DFT results

1. a-GaZnO (Ga:Zn = 2:1), Zn atom (bonded to 4 O; 3.85 Å from the defect) at an O vacancy holding two H (charge +2; as one H on metal and a hydroxyl; the missing O was bonded to 2 Ga and 2 Zn; nearest metals Ga at 1.9 Å, Zn at 1.9 Å, Ga at 2.4 Å, Zn at 2.5 Å and Zn at 3.3 Å): HSE06 on r²SCAN geometries (remark: such values missed their lab check; a learned potential made the glass) zinc-67 quadrupolar coupling C_Q 26.3 MHz
2. a-GaZnO (Ga:Zn = 1:1), Zn atom (with a share of the trapped electrons; neighbours O at 1.88, 2.09 and 2.23 Å; nearest metal Ga at 2.34 Å; 1.87 Å from the defect) at an O vacancy (charge 0; the missing O was bonded to 2 Ga and 1 Zn; nearest metals Ga at 1.4 Å, Zn at 1.9 Å, Ga at 2.0 Å, Ga at 3.3 Å and Ga at 3.4 Å): LAK on r²SCAN geometries (remark: such values missed their lab check; a learned potential made the glass) zinc-67 quadrupolar coupling C_Q -34.1 MHz, asymmetry ηQ of the quadrupole coupling tensor 0.64
3. amorphous Ga-Zn oxide (Ga:Zn = 1:2), Zn atom (bonded to 4 O; 3.96 Å from the defect) at an O vacancy with one H 4.0 Å away (charge -1; as H on metal; the missing O was bonded to 1 Ga and 2 Zn; the metals nearest to the vacant site are Zn at 1.4 Å, Zn at 1.7 Å, Ga at 2.1 Å, Ga at 3.1 Å and Zn at 3.2 Å): r²SCAN (remark: such values missed their lab check; a learned potential made the glass; metals trap two of the electrons, and in HSE06 such forms are almost never as stable as charge +1) zinc-67 quadrupolar coupling C_Q 24.9 MHz, asymmetry ηQ of the quadrupole coupling tensor 0.56
4. a-GaZnO (Ga:Zn = 1:5), Zn atom (bonded to 4 O; 3.13 Å from the defect) at an O vacancy (charge 0; the missing O was bonded to 5 Zn; nearest metals Zn at 1.9 Å, Zn at 2.0 Å, Zn at 2.1 Å, Zn at 2.4 Å and Zn at 2.6 Å): LAK on r²SCAN geometries (remark: such values missed their lab check; a learned potential made the glass) zinc-67 quadrupolar coupling C_Q 20.6 MHz
5. amorphous In-Ga-Zn oxide (In:Ga:Zn = 2:1:3), Zn atom (bonded to 4 O; 3.72 Å from the defect) (the higher in coupling of 2 such) at an O vacancy (charge +2; the missing O was bonded to 2 In and 2 Zn; nearest metals In at 2.3 Å, In at 2.6 Å, Zn at 2.7 Å, Zn at 3.0 Å and Zn at 3.1 Å): r²SCAN (remark: such values missed their lab check; a learned potential made the glass) zinc-67 quadrupolar coupling C_Q 28.4 MHz, asymmetry ηQ of the quadrupole coupling tensor 0.11
6. amorphous In-Zn oxide (In:Zn = 1:3), Zn atom (bonded to 4 O; 3.91 Å from the defect) at an O vacancy holding one H (charge +1; as H on metal; the missing O was bonded to 1 In and 3 Zn; nearest metals In at 1.8 Å, Zn at 2.1 Å, Zn at 2.2 Å, Zn at 2.2 Å and In at 3.3 Å): r²SCAN (remark: such values missed their lab check; a learned potential made the glass) zinc-67 quadrupolar coupling C_Q 16.3 MHz, asymmetry ηQ of the quadrupole coupling tensor 0.40
7. amorphous InGaZnO_x (In/Ga/Zn molar ratio 1/2/1), Zn atom (bonded to 4 O; 3.02 Å from the defect) at an O vacancy (charge +2; the missing O was bonded to 1 In and 2 Ga; nearest metals In at 2.4 Å, Ga at 2.4 Å, Zn at 2.7 Å, Zn at 2.8 Å and Zn at 3.0 Å): r²SCAN (remark: such values missed their lab check; a learned potential made the glass) zinc-67 quadrupolar coupling C_Q 19.0 MHz, asymmetry ηQ of the quadrupole coupling tensor 0.86
8. amorphous InGaZnO_x (In/Ga/Zn molar ratio 1/3/6), Zn atom (bonded to 4 O at 1.90 to 2.07 Å), defect-free quenched configuration #6: r²SCAN with semicore states (remark: such values missed their lab check; a learned potential made the glass) zinc-67 quadrupolar coupling C_Q -23.6 MHz
9. a-InZnO (In:Zn = 1:5), Zn atom (bonded to 4 O; 3.37 Å from the defect) at an O vacancy (charge 0; the missing O was bonded to 1 In and 3 Zn; nearest metals Zn at 1.7 Å, Zn at 1.9 Å, Zn at 2.0 Å, In at 2.6 Å and Zn at 3.1 Å): HSE06 on r²SCAN geometries (remark: such values missed their lab check; a learned potential made the glass; it may ionize in a larger cell) zinc-67 quadrupolar coupling C_Q -7.7 MHz
10. amorphous In-Zn oxide (In:Zn = 1:2), Zn atom (bonded to 4 O at 1.93 to 1.99 Å), defect-free, quenched sample 6: LAK on r²SCAN geometries (remark: such values missed their lab check; a learned potential made the glass) zinc-67 quadrupolar coupling C_Q 17.0 MHz
11. amorphous InGaZnO_x (In/Ga/Zn molar ratio 2/3/1), Zn atom (bonded to 5 O at 2.01 to 2.19 Å), defect-free quenched configuration #3: r²SCAN with semicore states (remark: such values missed their lab check; a learned potential made the glass) zinc-67 quadrupolar coupling C_Q -10.0 MHz
12. a-InZnO (In:Zn = 2:1), Zn atom (bonded to 4 O; 3.97 Å from the defect) at an O vacancy holding one H (charge -1; as H on metal; the missing O was bonded to 3 In; nearest metals In at 1.7 Å, In at 2.3 Å, In at 2.5 Å, In at 3.0 Å and In at 3.0 Å): r²SCAN (remark: such values missed their lab check; a learned potential made the glass; the structure isn't a minimum in HSE06; it may ionize in a larger cell; metals trap two of the electrons, and in HSE06 such forms are almost never as stable as charge +1) zinc-67 quadrupolar coupling C_Q -19.5 MHz, asymmetry ηQ of the quadrupole coupling tensor 0.87
13. a-InZnO (In:Zn = 1:1), Zn atom (bonded to 4 O; 3.52 Å from the defect) at an O vacancy (charge 0; the missing O was bonded to 1 In and 2 Zn; nearest metals Zn at 1.4 Å, Zn at 1.7 Å, In at 1.9 Å, Zn at 3.4 Å and Zn at 3.5 Å): r²SCAN (remark: such values missed their lab check; a learned potential made the glass) zinc-67 quadrupolar coupling C_Q 24.2 MHz, asymmetry ηQ of the quadrupole coupling tensor 0.72
14. amorphous InGaZnO_x (In/Ga/Zn molar ratio 5/1/6), Zn atom (bonded to 4 O; 3.54 Å from the defect) at an O vacancy with one H 3.7 Å away (charge -1; as H on metal; the missing O was bonded to 2 In and 2 Zn; the metals nearest to the vacant site are Zn at 1.8 Å, In at 2.0 Å, Zn at 2.3 Å, In at 2.7 Å and In at 3.4 Å): HSE06 on r²SCAN geometries (remark: such values missed their lab check; a learned potential made the glass; it may ionize in a larger cell; metals trap two of the electrons, and in HSE06 such forms are almost never as stable as charge +1) zinc-67 quadrupolar coupling C_Q 13.7 MHz
15. low-density a-InGaZnO4 (ρ = 5.24 g/cm³), Zn atom (with a share of the trapped electrons; neighbours O at 1.92 and 2.05 Å; H at 1.81 Å; nearest metal In at 2.54 Å; 1.25 Å from the defect) at an O vacancy with one H 2.5 Å away (charge -1; as H on metal; the missing O was bonded to 1 In and 2 Zn; the metals nearest to the vacant site are Zn at 1.2 Å, In at 1.9 Å, Zn at 2.8 Å, Ga at 3.1 Å and Ga at 3.4 Å): LAK on r²SCAN geometries (remark: such values missed their lab check; a learned potential made the glass; metals trap two of the electrons, and in HSE06 such forms are almost never as stable as charge +1) zinc-67 quadrupolar coupling C_Q -17.7 MHz, asymmetry ηQ of the quadrupole coupling tensor 0.79
16. a-InZnO (In:Zn = 5:1), Zn atom (bonded to 4 O; 2.39 Å from the defect) (the lower in coupling of 2 such) at interstitial H (charge -1; as a hydroxyl; nearest metals Zn at 2.4 Å, Zn at 2.4 Å, Zn at 2.5 Å, In at 2.5 Å and In at 3.1 Å): HSE06 on r²SCAN geometries (remark: such values missed their lab check; a learned potential made the glass; metals trap two of the electrons, and in HSE06 such forms are almost never as stable as charge +1; includes a lasting rearrangement of the glass) zinc-67 quadrupolar coupling C_Q -19.0 MHz